Calculated properties

Within r2SCAN, Ca2HfRuO6 [No. 14] is found to have a DOS at E$_{F}$ with SOC of 0.09 per eV per atom and a cohesive energy with SOC of 6.17 eV per atom.

Within HSE06, CoNbSe4 [Pmn21] is found to have a calculated bandgap energy of 0.00 eV.

Within r2SCAN, MnCoRuSn [F$\bar{4}$3m, No. 216] is found to have an elastic constant C$_{11}$ of 235 GPa, an elastic constant C$_{12}$ of 133 GPa and an elastic constant C$_{44}$ of 116 GPa.

SrSb$_{5}$ [C2/m, No. 12] was studied in r2SCAN+rVV10, where its mean net atomic charge of Sr from Bader analysis equals 1.40 e and its mean net atomic charge of Sb from Bader analysis equals -0.28 e.

Within r2SCAN, Hf$_{6}$Co$_{2}$Pt [Immm, No. 71] is found to have a formation energy from the elements of -0.41 eV per atom.

Within r2SCAN, Hf3Ni4Sb4 [I-42m] is found to have a first-neighbor distance r(Hf–Ni) of 2.56 Å and a first-neighbor distance r(Ni–Sb) of 2.57 Å.

Lu$_{2}$S$_{3}$ [Pnma, No. 62] was studied in r2SCAN, where its average Bader volume of Lu equals 13.6 Å3 and its average Bader volume of S equals 24.8 Å3.

Within r2SCAN+U+rVV10, CsMnSbCl6 [P312] is found to have a cell volume per atom of 33.5 A^3/atom.

ordered Zr$_{0.75}$Ti$_{0.25}$Mn$_{2}$ [P3m1, No. 156] was studied in r2SCAN, where its max. atomic-sphere spin moment m$_{s}$ equals 3.35 Bohr magnetons.

Ca$_{2}$YPaN$_{4}$ [P2/m, No. 10] was studied in r2SCAN, where its formation energy from the elements equals -1.74 eV per atom.

SrNiAl$_{3}$ [Pnma, No. 62] was studied in r2SCAN, where its λ at the reflectance dip equals 510 nm and its reflectivity at the dip equals 49 %.

Within r2SCAN, RbCdGaF6 [Imma] is found to have a mean net atomic charge of Rb from Bader analysis of 0.93 e, a mean net atomic charge of Cd from Bader analysis of 1.52 e, a mean net atomic charge of Ga from Bader analysis of 2.21 e and a mean net atomic charge of F from Bader analysis of -0.78 e.

Sr$_{2}$Pt$_{3}$SnGe$_{4}$ [P$\bar{4}$m2, No. 115] was studied in r2SCAN, where its CIE L* equals 78, its CIE a* equals -2, its CIELAB yellow-blue coordinate b* equals 8 and its colour coordinate C* (CIELAB) equals 8.

MgCdTe2 [Pmc21] was studied in r2SCAN + SOC, where its r2SCAN-calculated gap including spin-orbit effects equals 1.86 eV.

MoNiIr$_{2}$ [Pmmn, No. 59] was studied in r2SCAN, where its imaginary part of the interband dielectric function at 3 eV equals 35 and its imaginary part of the interband dielectric function at 5 eV equals 10.

Within r2SCAN, SrScPd [P4/nmm, No. 129] is found to have a Fermi-level DOS projected onto Sr 4d orbitals (per eV per Sr atom) of 0.69, a Fermi-level DOS projected onto Sc 3d orbitals (per eV per Sc atom) of 1.22 and a Fermi-level DOS projected onto Pd 4d orbitals (per eV per Pd atom) of 0.14.

PuBr$_{3}$ [C2/m, No. 12] was studied in r2SCAN+rVV10, where its fully spin-polarised energy range at the top of the valence band equals 1.09 eV and its opposite-spin conduction band edge above the CBM equals 1.72 eV.

Within r2SCAN, Tl$_{2}$SrZnF$_{6}$ [C2/m, No. 12] is found to have a b-axis hole mass m$_{h}$,b of 2.5 m_e, a hole mass 10° off the a-axis of 3.1 m_e and a hole effective mass at 10° from the normal to the ab plane of 4.7 m_e.

Within r2SCAN+rVV10, C8H8CuF6N4Sb [P-1] is found to have an EFG V$_{zz}$ (Cu) of 12.1 ×10²¹ V/m², an electric field gradient asymmetry η at the copper nucleus of 0.06, an unsigned quadrupole coupling constant (QCC) of Cu of 64.3 MHz, a highest NQR transition frequency for Cu of 32.2 MHz, an EFG V$_{zz}$ (Sb) of 0.97 ×10²¹ V/m² and an electric field gradient asymmetry η at the antimony nucleus of 0.39.

PdAu$_{3}$In$_{2}$ [C2/m, No. 12] was studied in r2SCAN, where its imaginary part of the interband dielectric function at 0.5 eV equals 117, its imaginary part of the interband dielectric function at 0.75 eV equals 63, its imaginary part of the interband dielectric function at 1 eV equals 43, its imaginary part of the interband dielectric function at 1.25 eV equals 31, its imaginary part of the interband dielectric function at 1.5 eV equals 23 and its imaginary part of the interband dielectric function at 2 eV equals 14.

Within r2SCAN, Y$_{2}$Fe$_{2}$RhIr$_{2}$B$_{4}$ [Fmmm, No. 69] is found to have an EFG V$_{zz}$ (B) of 1.00 ×10²¹ V/m², an electric field gradient asymmetry η at the boron nucleus of 0.58, an unsigned quadrupole coupling constant (QCC) of B of 0.978 MHz and a highest NQR transition frequency for B of 0.516 MHz.

Within r2SCAN+U+rVV10 shifted to the HSE06 gap, MnThBr$_{6}$ [P$\bar{3}$1m, No. 162] is found to have a refractive index perpendicular to the c axis at 589 nm of 1.93 and a c-axis refractive index at 589 nm of 2.04.

Within r2SCAN+U, BaCaFeF$_{7}$ [P2/c, No. 13] is found to have a cell volume per atom of 14.1 A^3/atom.

Mg$_{6}$IrAu$_{5}$ [Cmmm, No. 65] was studied in r2SCAN, where its mean net atomic charge of Mg from Bader analysis equals 1.62 e, its mean net atomic charge of Ir from Bader analysis equals -2.06 e and its mean net atomic charge of Au from Bader analysis equals -1.53 e.